Calculated properties

zinc-blende GaAs (F-43m), Te on As's site next to a vacancy of Ga, charge -1, spin 1/2, about Cs symmetry; DD-PBE0 on HSE06 geometries (remark: sensitive to the k-mesh); combined contribution of all arsenic atoms to the net spin magnetisation: 0.84 electrons; combined contribution of all gallium atoms to the net spin magnetisation: 0.15 electrons; combined contribution of all tellurium atoms to the net spin magnetisation: 0.01 electrons